low-density non-crystalline InGaZnO$_4$ (mass density 5.53 g/cm³), O atom (bonded to 1 In, 1 Ga and 1 Zn; 2.77 Å from the defect) at interstitial H (charge -1; as a hydroxyl; nearest metals Ga at 2.4 Å, In at 2.6 Å, In at 2.7 Å, Ga at 2.7 Å and Ga at 2.9 Å)
functional: LAK on r2SCAN geometries
remark: such values missed their lab check; a learned potential made the glass; metals trap two of the electrons, and in HSE06 such forms are almost never as stable as charge +1
quadrupole coupling C_Q of ¹⁷O: 3.29 MHz

amorphous In-Ga-Zn oxide (In:Ga:Zn = 3:2:1), O atom (of a hydroxyl; neighbours Ga at 1.87 Å (which has 4 O), In at 2.07 Å (6 O); H at 1.019 Å; 1.02 Å from the defect) at interstitial H (charge +1; as a hydroxyl; nearest metals Ga at 2.4 Å, In at 2.6 Å, In at 2.9 Å, In at 2.9 Å and In at 3.1 Å)
functional: LAK on r2SCAN geometries
remark: such values missed their lab check; a learned potential made the glass; includes a lasting rearrangement of the glass
quadrupole coupling C_Q of ¹⁷O: 5.06 MHz
field-gradient asymmetry η: 0.68

amorphous In-Ga-Zn oxide (In:Ga:Zn = 1:1:4), O atom (bonded to 1 In, 1 Ga and 1 Zn; 3.34 Å from the defect) at an O vacancy holding one H (charge +1; as H on metal; the missing O was bonded to 1 In and 2 Zn; nearest metals Zn at 1.8 Å, In at 2.0 Å, Zn at 3.0 Å, Zn at 3.1 Å and Ga at 3.1 Å)
functional: HSE06 on r2SCAN geometries
remark: such values missed their lab check; a learned potential made the glass
quadrupole coupling C_Q of ¹⁷O: 4.97 MHz

amorphous In-Zn oxide (In:Zn = 2:1), O atom (bonded to 3 In and 1 Zn; 3.02 Å from the defect) at an O vacancy (charge +2; the missing O was bonded to 3 In and 1 Zn; nearest metals Zn at 1.9 Å, In at 2.1 Å, In at 2.4 Å, In at 2.9 Å and In at 3.3 Å)
functional: r²SCAN
remark: such values missed their lab check; a learned potential made the glass; includes a lasting rearrangement of the glass; the sign means little, as η is near 1
quadrupole coupling C_Q of ¹⁷O: 2.97 MHz
field-gradient asymmetry η: 0.91